| Compound | Symmetry | Functional | Result |
|---|---|---|---|
| KDP-type NH6AsO4 | - | DFT-r2SCAN | band-gap shift per unit pressure 73.9 meV/GPa; computed V(dE_g/dV) -2.10 eV; computed derivative of the smallest direct gap with respect to ln V -2.29 eV; incompressibility K 28.4 GPa |
| Ta5W4Fe | P4/mmm | DFT-r2SCAN | fractional change in magnetic moment per fractional change in volume 3.19; incompressibility K 245 GPa |
| Na3AuO2 | P42/mnm, tetragonal | r²SCAN shifted to the HSE06 gap | ordinary index no at 589 nm (E ⊥ c) 1.93; index of refraction for c-polarized light (589 nm) 1.82 |
| RbYbP4O12 | P21/c, monoclinic | DFT-r2SCAN | formation energy relative to the convex hull 0.0 meV atom⁻¹; cohesive energy per atom 5.39 eV atom⁻¹; ρ 4.03 g/cm3; formation energy with SOC -2.600 eV atom⁻¹ |
| CsAlP2SeS6 | C2, monoclinic | r²SCAN+rVV10 | Cs 5p orbital occupancy per atom 6.0; mean energy of the filled cesium 5p states measured from the valence band edge -7.26 eV; Al 3p orbital occupancy per atom 1.7; P 3p orbital occupancy per atom 2.8; Se 4p orbital occupancy per atom 4.3; mean energy of the filled selenium 4p states measured from the valence band edge -2.39 eV |
| RbKTe | Pnma, orthorhombic | r²SCAN+rVV10 shifted to the HSE06 gap | refractive index n (λ → ∞) 1.98; ε_inf 3.91; optical constant n at 589 nm 2.11; long-wavelength refractive-index anisotropy 0.018; birefringence value (Δn) at λ = 589 nm 0.024; Vd 8.8 |
| Sc2InSn3 | I41/amd, tetragonal | DFT-r2SCAN | average atomic basin volume of scandium from Bader analysis 12.9 Å^3; average atomic basin volume of indium from Bader analysis 24.3 Å^3; average atomic basin volume of tin from Bader analysis 29.8 Å^3 |
| TlH2Br3 | C2/c | r²SCAN+rVV10 | E(VB) − E(VB−1) 0.02 eV |